[r²SCAN+rVV10] La2NiPtGa4Al8 [I4/mmm]: calculated energy gap = 0.00 eV
[hybrid DFT (HSE06)] LaNiAl [C2/m, monoclinic] (remark: without LO-TO splitting): highest phonon wavenumber at q = 0 (without LO–TO splitting) = 309 1/cm
[DFT-PBEsol] Co3Cu2AgIn2 [R3m] (remark: doubtful: the cells may be in different spin or electronic states, so their differences needn't come from the stated change): electronic density of states near the Fermi level (within about 0.2 eV) = 0.955 states/eV per atom, spin polarization near EF = -32.15 %, maximum local spin moment = 0.617 μ_B
[DFT (r2SCAN)] Zn2HgSe2Te [Cm]: effective mass of electrons = 0.07 m_0
[RPA@r²SCAN] CsCN [R3m]: ΔHf = -0.45 eV atom⁻¹; vs experiment: CsCN (Pm-3m): formation enthalpy = -121 kJ/mol (298.15 K)
[LAK] ordered SrCd0.5Zn0.5OSe [P3m1, trigonal]: volume = 22.8 A^3/atom
[DFT (r2SCAN)] PbZnTe2 [I-42d, tetragonal]: effective mass of electrons = 0.43 m_0
[PET-OMAD-S (machine-learned potential)] Sr2PtAuGa12 [I4/mmm], on the lattice of Sr2PtAuAl12: Hill shear modulus = 19.83 GPa, isotropic Young's modulus in the Voigt–Reuss–Hill (VRH) scheme = 53.19 GPa, elastic stiffness constant C11 = 80.70 GPa, elastic stiffness constant C12 = 38.35 GPa, elastic stiffness constant C13 = 47.71 GPa, elastic stiffness constant C33 = 74.09 GPa
[DFT-PBEsol] Mn3N [P6_322, hexagonal], biaxial ε∥ = +1.6%, (10-10) plane (remark: doubtful): net spin moment = 0.59 μ_B/atom
[r²SCAN+rVV10] LaCo2Ga2 [P4/nmm, tetragonal]: ΔHf = -0.29 eV atom⁻¹
[PET-OMat-S (machine-learned potential)] Mg7P3 [P63mc]: ΔHf = -0.36 eV atom⁻¹
[DFT (r2SCAN)] CsBaBi [P4/nmm, tetragonal], at 3 GPa: bulk modulus = 23 GPa
[HSEsol] Co2C (dicobalt carbide) [Pbcn, orthorhombic]: calculated energy gap = 0.00 eV
[DFT (LDA)] L12 TaRh3: electronic density of states near the Fermi level (within about 0.2 eV) = 0.544 states/eV per atom, Fermi velocity averaged over the Fermi surface = 5.254 10⁵ m/s, Hill shear modulus = 177.2 GPa, isotropic Young's modulus in the Voigt–Reuss–Hill (VRH) scheme = 447.7 GPa, elastic stiffness constant C11 = 485.3 GPa, elastic stiffness constant C12 = 229.8 GPa
[hybrid DFT (HSE06)] V5AgC2 [Immm, orthorhombic]: electronic density of states near the Fermi level (within about 0.2 eV) = 0.334 states/eV per atom
[DFT (r2SCAN)] RbAgF6 [R-3m, rhombohedral]: harmonic mean of the directional hole effective masses = 4.143 m_0
[hybrid DFT (HSE06)] Hg3GeO4 [P1]: calculated energy gap = 2.87 eV
[DFT (r2SCAN)] ZrRu8 [I4/mmm]: density = 11.48 g/cm3, average nearest-neighbor distance = 2.610 Å, cell length a = 8.223 Å, c-axis lattice parameter = 3.848 Å, mean bond length between the Ru site and its 12 nearest neighbours = 2.726 Å
[DFT-PBEsol] SrTiF6 (strontium hexafluorotitanate) [Fm-3m, cubic]: ΔHf = -3.67 eV atom⁻¹
[HSE03] Nb2Pd3Ag [P4mm, tetragonal]: electronic density of states near the Fermi level (within about 0.2 eV) = 0.456 states/eV per atom
[GLLB-SC] HfS2Br2 [C2/m, monoclinic]: calculated energy gap = 2.82 eV
[DFT-PBEsol] Pt5Pd [P4/mmm, tetragonal]: electronic density of states near the Fermi level (within about 0.2 eV) = 1.821 states/eV per atom
[DFT-PBEsol] Zr5In2Sn [I4/mmm, tetragonal]: electronic density of states near the Fermi level (within about 0.2 eV) = 0.888 states/eV per atom
[DFT (r2SCAN)] Zr4VMo5Ir2 [Amm2, orthorhombic]: longest Zr bond length in the first coordination shell = 3.462 Å